Calculations on ZrTiBi (I4/mmm) with r2SCAN yield a maximum local magnetic moment of 0.85 μB, a magnetization of 0.00 T, a spin polarization ratio at the Fermi energy (absolute value) of 0.0 % and an energy change from FM to the most stable non-FM ordering of -16.8 meV per magnetic atom.
Calculations on trigonal LiMnPO4·3H2O (P3, no. 143) with r2SCAN+U+rVV10 (remark: the magnetic order is undecided) yield a maximum local magnetic moment of 4.28 μB, a magnetization of 0.00 T and an energy change from FM to the most stable non-FM ordering of 0.0 meV per magnetic atom.
Calculations on orthorhombic AsCsHfMnS2 (Cmcm, no. 63) with r2SCAN+rVV10 yield a maximum local magnetic moment of 3.68 μB, a magnetization of 0.00 T and an energy change from FM to the most stable non-FM ordering of -184.4 meV per magnetic atom.
With r2SCAN, we obtain for triclinic AgF6Pd (P-1, no. 2) a maximum local magnetic moment of 0.55 μB and a magnetization of 0.11 T.